Computed values

Q: What does r2SCAN meta-GGA give for a Bi substitutional on Si (BiSi) in O<sub>5</sub>SiW (C2/c) (on 1 of 4 sublattice sites)?
A: The calculated largest gap near E<sub>F</sub> is 1.853 eV and the calculated HOMO-LUMO energy gap ΔE<sub>HL</sub> is 0.192 eV.